Simulation summary

[PBE+D3(BJ)] NbMoS2Se2 (P3m1), neutral O interstitial, under -0.8% of biaxial strain in the (0001) plane, 24-atom cell: electronic density of states near the Fermi level (within about 0.4 eV) = 0.237 states/eV per atom
[WC] Li2TaNbO6 (No. 146), neutral vacancy on the niobium sublattice, 40-atom cell: theoretical max. energy gap near E_F = 2.036 eV, theoretical E_LUMO − E_HOMO = 0.000 eV
[PBEsol] rhombohedral BiFeO3 (No. 161), neutral antisite iron on the bismuth sublattice, 30-atom cell: M_tot per cell = 4.995 μ_B, largest on-site spin moment = 3.838 μ_B
[HSE06] Ge2SbAlSe5 (No. 156), 2D sheet, 1 layer: theoretical VBM–CBM gap = 0.98 eV